DFT results

Within DD-PBE0 on HSE06 geometries, lanthanum replacing hafnium neighboring the copper interstitial in monoclinic HfO2 (space group No. 14) (charge -1, spin 1/2, about C1 symmetry, nucleus: La with 7 O at 2.24 to 2.46 Å, part of the defect, 3.05 Å from the atom with the most spin) (remark: this charge is never the stable one) is found to have an atomic spin population (Voronoi partitioning) of 0.000 electrons.
Boron replacing carbon neighboring boron replacing silicon in 3C-SiC (3C polytype, charge -1, spin 1/2, about C3v symmetry, nucleus: Si with 4 C at 1.89 to 1.90 Å, 4.66 Å from the atom with the most spin, mean of 3 alike) was studied in HSE06 hybrid DFT, where its atomic spin population (Voronoi partitioning) equals 0.019 electrons, its s-projected spin magnetization within the atom's PAW sphere equals 0.003 electrons, its p contribution to the site's PAW-sphere spin magnetisation equals 0.009 electrons and its d contribution to the site's PAW-sphere spin magnetisation equals 0.003 electrons.